First-principles data

Compound; System; Method; Minimum interatomic distance between N of the adsorbed molecule and Ru of the substrate surface [Å]; Minimum interatomic distance between H of the adsorbed molecule and N of the substrate surface [Å]; Q_Bader(adsorbate) [e]
Ru (0001), bare; "NH3 adsorbed on a full inhibitor layer of aniline (bound by aniline → C6H6N* + ½ H2; 1.9 per nm²), slab cell with a surface area of 1.57 nm²"; r2SCAN+rVV10; 2.18; 1.86; 0.11